Computed values

[PBEsol+DMFT] Sr₄NiCo₃ in Pmm2, No. 25: largest persistent d-electron local moment in the paramagnet = 0.849 μB, max. d-shell μ_inst = 1.491 μB, quasiparticle mass renormalization = 2.500
[PBEsol+DMFT] FeIr₂Co in P4/mmm, No. 123: largest persistent d-electron local moment in the paramagnet = 1.446 μB, max. d-shell μ_inst = 2.215 μB, quasiparticle mass renormalization = 2.240